Formula; Space group; System; Theory; Remark; Result
Cu₂ZrTeSeS; C2/m; free holes; HSE06 + spin-orbit coupling; -; "Seebeck coefficient at 600 K and a carrier concentration of 1e+18 cm⁻³ 493 μV/K; Seebeck coefficient at 600 K and a carrier concentration of 1e+19 cm⁻³ 298 μV/K; Seebeck coefficient at 600 K and a carrier concentration of 1e+20 cm⁻³ 113 μV/K"
KErS₂; R3̄m; free holes; r2SCAN + spin-orbit coupling; -; "Seebeck coefficient at 600 K and a carrier concentration of 1e+18 cm⁻³ 628 μV/K; Seebeck coefficient at 600 K and a carrier concentration of 1e+19 cm⁻³ 432 μV/K; Seebeck coefficient at 600 K and a carrier concentration of 1e+20 cm⁻³ 246 μV/K; Seebeck coefficient at 600 K and a carrier concentration of 1e+21 cm⁻³ 99 μV/K"
YCu2ScTe4; P2/m; holes; r2SCAN + spin-orbit coupling; The undoped crystal's own electrons and holes change the coefficient by 10 μV/K or more up to 10¹⁸ per cm³ at 300 K, up to 10¹⁹ at 600 K and up to 10²⁰ at 900 K, and the second set's often at heavier doping and lower temperature too. Those values hang on the gap, and on giving electrons and holes the same relaxation time. r2SCAN usually makes a gap too narrow. HSE06 gives these bands a gap of 0.49 eV; "Seebeck coefficient at 600 K and a carrier concentration of 1e+18 cm⁻³ 67 μV/K; Seebeck coefficient at 600 K and a carrier concentration of 1e+19 cm⁻³ 196 μV/K; Seebeck coefficient at 600 K and a carrier concentration of 1e+20 cm⁻³ 136 μV/K"
Ba₃SrSb₂O₉; P1̄; conduction-band electrons; HSE06 + spin-orbit coupling; -; "Seebeck coefficient at 600 K and a carrier concentration of 1e+18 cm⁻³ -471 μV/K; Seebeck coefficient at 600 K and a carrier concentration of 1e+19 cm⁻³ -276 μV/K; Seebeck coefficient at 600 K and a carrier concentration of 1e+20 cm⁻³ -109 μV/K"
YAgSe₂; P4̄2₁m; conduction-band electrons; HSE06 + spin-orbit coupling; -; "Seebeck coefficient at 600 K and a carrier concentration of 1e+18 cm⁻³ -482 μV/K; Seebeck coefficient at 600 K and a carrier concentration of 1e+19 cm⁻³ -289 μV/K; Seebeck coefficient at 600 K and a carrier concentration of 1e+20 cm⁻³ -141 μV/K; Seebeck coefficient at 600 K and a carrier concentration of 1e+21 cm⁻³ -93 μV/K"
SbSeS5; P1; holes; r2SCAN + spin-orbit coupling; -; "Seebeck coefficient at 600 K and a carrier concentration of 1e+18 cm⁻³ 733 μV/K; Seebeck coefficient at 600 K and a carrier concentration of 1e+19 cm⁻³ 535 μV/K; Seebeck coefficient at 600 K and a carrier concentration of 1e+20 cm⁻³ 336 μV/K; Seebeck coefficient at 600 K and a carrier concentration of 1e+21 cm⁻³ 136 μV/K"
BaZnB2O5; C2; electrons; r2SCAN + spin-orbit coupling; -; "Seebeck coefficient at 600 K and a carrier concentration of 1e+18 cm⁻³ -500 μV/K; Seebeck coefficient at 600 K and a carrier concentration of 1e+19 cm⁻³ -304 μV/K; Seebeck coefficient at 600 K and a carrier concentration of 1e+20 cm⁻³ -129 μV/K"
chalcopyrite ZnSiP₂; -; free holes; HSE06 + spin-orbit coupling; -; "Seebeck coefficient at 600 K and a carrier concentration of 1e+18 cm⁻³ 625 μV/K; Seebeck coefficient at 600 K and a carrier concentration of 1e+19 cm⁻³ 429 μV/K; Seebeck coefficient at 600 K and a carrier concentration of 1e+20 cm⁻³ 247 μV/K; Seebeck coefficient at 600 K and a carrier concentration of 1e+21 cm⁻³ 101 μV/K"
RbNbO3; P-1; holes; r2SCAN + spin-orbit coupling; The holes are so heavy that they may hop rather than move in bands, which the calculation assumes; "Seebeck coefficient at 600 K and a carrier concentration of 1e+18 cm⁻³ 738 μV/K; Seebeck coefficient at 600 K and a carrier concentration of 1e+19 cm⁻³ 540 μV/K; Seebeck coefficient at 600 K and a carrier concentration of 1e+20 cm⁻³ 341 μV/K; Seebeck coefficient at 600 K and a carrier concentration of 1e+21 cm⁻³ 141 μV/K"
SrYCuTe₃; Cmcm; conduction-band electrons; r2SCAN + spin-orbit coupling; The undoped crystal's own electrons and holes change the coefficient by 10 μV/K or more up to 10¹⁹ per cm³ at 900 K, and the second set's often at heavier doping and lower temperature too. Those values hang on the gap, and on giving electrons and holes the same relaxation time. r2SCAN usually makes a gap too narrow. HSE06 gives these bands a gap of 0.97 eV; "Seebeck coefficient at 600 K and a carrier concentration of 1e+18 cm⁻³ -522 μV/K; Seebeck coefficient at 600 K and a carrier concentration of 1e+19 cm⁻³ -330 μV/K; Seebeck coefficient at 600 K and a carrier concentration of 1e+20 cm⁻³ -149 μV/K; Seebeck coefficient at 600 K and a carrier concentration of 1e+21 cm⁻³ -47 μV/K"
tetragonal AgGaS₂; -; conduction-band electrons; r2SCAN + spin-orbit coupling; -; "Seebeck coefficient at 600 K and a carrier concentration of 1e+18 cm⁻³ -369 μV/K; Seebeck coefficient at 600 K and a carrier concentration of 1e+19 cm⁻³ -183 μV/K; Seebeck coefficient at 600 K and a carrier concentration of 1e+20 cm⁻³ -59 μV/K"
AgSnF5; C2/c; holes; r2SCAN + spin-orbit coupling; The holes are so heavy that they may hop rather than move in bands, which the calculation assumes; "Seebeck coefficient at 600 K and a carrier concentration of 1e+18 cm⁻³ 862 μV/K; Seebeck coefficient at 600 K and a carrier concentration of 1e+19 cm⁻³ 663 μV/K; Seebeck coefficient at 600 K and a carrier concentration of 1e+20 cm⁻³ 465 μV/K; Seebeck coefficient at 600 K and a carrier concentration of 1e+21 cm⁻³ 266 μV/K"
Sr₅Bi₂OS; P4/mmm; free holes; r2SCAN + spin-orbit coupling; The undoped crystal's own electrons and holes change the coefficient by 10 μV/K or more up to 10¹⁸ per cm³ at 900 K, and the second set's often at heavier doping and lower temperature too. Those values hang on the gap, and on giving electrons and holes the same relaxation time. r2SCAN usually makes a gap too narrow. HSE06 gives these bands a gap of 0.90 eV; "Seebeck coefficient at 600 K and a carrier concentration of 1e+18 cm⁻³ 424 μV/K; Seebeck coefficient at 600 K and a carrier concentration of 1e+19 cm⁻³ 232 μV/K; Seebeck coefficient at 600 K and a carrier concentration of 1e+20 cm⁻³ 72 μV/K"
ScNbIr₂Sb₂; Pmn2₁; conduction-band electrons; HSE06 + spin-orbit coupling; -; "Seebeck coefficient at 600 K and a carrier concentration of 1e+18 cm⁻³ -577 μV/K; Seebeck coefficient at 600 K and a carrier concentration of 1e+19 cm⁻³ -382 μV/K; Seebeck coefficient at 600 K and a carrier concentration of 1e+20 cm⁻³ -202 μV/K; Seebeck coefficient at 600 K and a carrier concentration of 1e+21 cm⁻³ -60 μV/K"
HgCd2Te3; Cmc21; holes; r2SCAN + spin-orbit coupling; The undoped crystal's own electrons and holes change the coefficient by 10 μV/K or more up to 10¹⁸ per cm³ at 600 K and up to 10¹⁹ at 900 K, and the second set's often at heavier doping and lower temperature too. Those values, of which some even have their sign reversed, hang on the gap, and on giving electrons and holes the same relaxation time. r2SCAN usually makes a gap too narrow. HSE06 gives these bands a gap of 0.76 eV; "Seebeck coefficient at 600 K and a carrier concentration of 1e+18 cm⁻³ 470 μV/K; Seebeck coefficient at 600 K and a carrier concentration of 1e+19 cm⁻³ 356 μV/K; Seebeck coefficient at 600 K and a carrier concentration of 1e+20 cm⁻³ 178 μV/K; Seebeck coefficient at 600 K and a carrier concentration of 1e+21 cm⁻³ 54 μV/K"
Au₂SnF₈; P1̄; free holes; r2SCAN + spin-orbit coupling; "The undoped crystal's own electrons and holes change the coefficient by 10 μV/K or more up to 10¹⁸ per cm³ at 900 K, and the second set's often at heavier doping and lower temperature too. Those values hang on the gap, and on giving electrons and holes the same relaxation time. r2SCAN usually makes a gap too narrow. HSE06 gives these bands a gap of 3.03 eV; The holes are so heavy that they may hop rather than move in bands, which the calculation assumes"; "Seebeck coefficient at 600 K and a carrier concentration of 1e+18 cm⁻³ 884 μV/K; Seebeck coefficient at 600 K and a carrier concentration of 1e+19 cm⁻³ 686 μV/K; Seebeck coefficient at 600 K and a carrier concentration of 1e+20 cm⁻³ 488 μV/K; Seebeck coefficient at 600 K and a carrier concentration of 1e+21 cm⁻³ 289 μV/K"
antifluorite Rb₂Te; Fm3̄m; free holes; r2SCAN + spin-orbit coupling; The holes are so heavy that they may hop rather than move in bands, which the calculation assumes; "Seebeck coefficient at 600 K and a carrier concentration of 1e+18 cm⁻³ 787 μV/K; Seebeck coefficient at 600 K and a carrier concentration of 1e+19 cm⁻³ 588 μV/K; Seebeck coefficient at 600 K and a carrier concentration of 1e+20 cm⁻³ 390 μV/K; Seebeck coefficient at 600 K and a carrier concentration of 1e+21 cm⁻³ 190 μV/K"
ZnGaAlTeSe₃; P1; free holes; r2SCAN + spin-orbit coupling; -; "Seebeck coefficient at 600 K and a carrier concentration of 1e+18 cm⁻³ 604 μV/K; Seebeck coefficient at 600 K and a carrier concentration of 1e+19 cm⁻³ 408 μV/K; Seebeck coefficient at 600 K and a carrier concentration of 1e+20 cm⁻³ 231 μV/K; Seebeck coefficient at 600 K and a carrier concentration of 1e+21 cm⁻³ 106 μV/K"
BaAu₂SnSeS₃; P1; conduction-band electrons; HSE06 + spin-orbit coupling; -; "Seebeck coefficient at 600 K and a carrier concentration of 1e+18 cm⁻³ -471 μV/K; Seebeck coefficient at 600 K and a carrier concentration of 1e+19 cm⁻³ -278 μV/K; Seebeck coefficient at 600 K and a carrier concentration of 1e+20 cm⁻³ -122 μV/K; Seebeck coefficient at 600 K and a carrier concentration of 1e+21 cm⁻³ -71 μV/K"
MgHgSn₂P₄; I4̄; conduction-band electrons; HSE06 + spin-orbit coupling; -; "Seebeck coefficient at 600 K and a carrier concentration of 1e+18 cm⁻³ -303 μV/K; Seebeck coefficient at 600 K and a carrier concentration of 1e+19 cm⁻³ -133 μV/K; Seebeck coefficient at 600 K and a carrier concentration of 1e+20 cm⁻³ -76 μV/K"
ScInS3; P21/m; holes; r2SCAN + spin-orbit coupling; -; "Seebeck coefficient at 600 K and a carrier concentration of 1e+18 cm⁻³ 607 μV/K; Seebeck coefficient at 600 K and a carrier concentration of 1e+19 cm⁻³ 410 μV/K; Seebeck coefficient at 600 K and a carrier concentration of 1e+20 cm⁻³ 221 μV/K; Seebeck coefficient at 600 K and a carrier concentration of 1e+21 cm⁻³ 86 μV/K"
BaLaCuTeSe₂; Cmcm; conduction-band electrons; r2SCAN + spin-orbit coupling; -; "Seebeck coefficient at 600 K and a carrier concentration of 1e+18 cm⁻³ -542 μV/K; Seebeck coefficient at 600 K and a carrier concentration of 1e+19 cm⁻³ -345 μV/K; Seebeck coefficient at 600 K and a carrier concentration of 1e+20 cm⁻³ -161 μV/K; Seebeck coefficient at 600 K and a carrier concentration of 1e+21 cm⁻³ -43 μV/K"
MgCdSe2; R3m; electrons; r2SCAN + spin-orbit coupling; -; "Seebeck coefficient at 600 K and a carrier concentration of 1e+18 cm⁻³ -351 μV/K; Seebeck coefficient at 600 K and a carrier concentration of 1e+19 cm⁻³ -168 μV/K; Seebeck coefficient at 600 K and a carrier concentration of 1e+20 cm⁻³ -52 μV/K"
HgBr₂; P3̄m1; free holes; HSE06 + spin-orbit coupling; -; "Seebeck coefficient at 600 K and a carrier concentration of 1e+18 cm⁻³ 755 μV/K; Seebeck coefficient at 600 K and a carrier concentration of 1e+19 cm⁻³ 557 μV/K; Seebeck coefficient at 600 K and a carrier concentration of 1e+20 cm⁻³ 367 μV/K; Seebeck coefficient at 600 K and a carrier concentration of 1e+21 cm⁻³ 202 μV/K"
SnTe; Pnma; free holes; HSE06 + spin-orbit coupling; -; "Seebeck coefficient at 600 K and a carrier concentration of 1e+18 cm⁻³ 143 μV/K; Seebeck coefficient at 600 K and a carrier concentration of 1e+19 cm⁻³ 280 μV/K; Seebeck coefficient at 600 K and a carrier concentration of 1e+20 cm⁻³ 122 μV/K; Seebeck coefficient at 600 K and a carrier concentration of 1e+21 cm⁻³ 40 μV/K"
ScGa7N8; Cm; electrons; r2SCAN + spin-orbit coupling; -; "Seebeck coefficient at 600 K and a carrier concentration of 1e+18 cm⁻³ -383 μV/K; Seebeck coefficient at 600 K and a carrier concentration of 1e+19 cm⁻³ -195 μV/K; Seebeck coefficient at 600 K and a carrier concentration of 1e+20 cm⁻³ -62 μV/K"
CsNdO₂; P6₃/mmc; free holes; r2SCAN + spin-orbit coupling; -; "Seebeck coefficient at 600 K and a carrier concentration of 1e+18 cm⁻³ 846 μV/K; Seebeck coefficient at 600 K and a carrier concentration of 1e+19 cm⁻³ 648 μV/K; Seebeck coefficient at 600 K and a carrier concentration of 1e+20 cm⁻³ 450 μV/K; Seebeck coefficient at 600 K and a carrier concentration of 1e+21 cm⁻³ 258 μV/K"
Cu₂SiSe₃; Cc; free holes; r2SCAN + spin-orbit coupling; The undoped crystal's own electrons and holes change the coefficient by 10 μV/K or more up to 10¹⁸ per cm³ at 600 K and up to 10¹⁹ at 900 K, and the second set's often at heavier doping and lower temperature too. Those values, of which some even have their sign reversed, hang on the gap, and on giving electrons and holes the same relaxation time. r2SCAN usually makes a gap too narrow. HSE06 gives these bands a gap of 1.37 eV; "Seebeck coefficient at 600 K and a carrier concentration of 1e+18 cm⁻³ 655 μV/K; Seebeck coefficient at 600 K and a carrier concentration of 1e+19 cm⁻³ 470 μV/K; Seebeck coefficient at 600 K and a carrier concentration of 1e+20 cm⁻³ 279 μV/K; Seebeck coefficient at 600 K and a carrier concentration of 1e+21 cm⁻³ 118 μV/K"
Ag₂B₂Se₃S; C2; conduction-band electrons; HSE06 + spin-orbit coupling; -; "Seebeck coefficient at 600 K and a carrier concentration of 1e+18 cm⁻³ -441 μV/K; Seebeck coefficient at 600 K and a carrier concentration of 1e+19 cm⁻³ -249 μV/K; Seebeck coefficient at 600 K and a carrier concentration of 1e+20 cm⁻³ -97 μV/K"
K₂CdCr₂O₈·2H₂O; P1̄; conduction-band electrons; r2SCAN + spin-orbit coupling; -; "Seebeck coefficient at 600 K and a carrier concentration of 1e+18 cm⁻³ -771 μV/K; Seebeck coefficient at 600 K and a carrier concentration of 1e+19 cm⁻³ -572 μV/K; Seebeck coefficient at 600 K and a carrier concentration of 1e+20 cm⁻³ -374 μV/K; Seebeck coefficient at 600 K and a carrier concentration of 1e+21 cm⁻³ -176 μV/K"
omeiite (OsAs2); Pnnm; electrons; HSE06 + spin-orbit coupling; -; "Seebeck coefficient at 600 K and a carrier concentration of 1e+18 cm⁻³ -636 μV/K; Seebeck coefficient at 600 K and a carrier concentration of 1e+19 cm⁻³ -439 μV/K; Seebeck coefficient at 600 K and a carrier concentration of 1e+20 cm⁻³ -250 μV/K; Seebeck coefficient at 600 K and a carrier concentration of 1e+21 cm⁻³ -115 μV/K"
CsB₃O₅; P2₁2₁2₁; conduction-band electrons; r2SCAN + spin-orbit coupling; -; "Seebeck coefficient at 600 K and a carrier concentration of 1e+18 cm⁻³ -506 μV/K; Seebeck coefficient at 600 K and a carrier concentration of 1e+19 cm⁻³ -310 μV/K; Seebeck coefficient at 600 K and a carrier concentration of 1e+20 cm⁻³ -134 μV/K"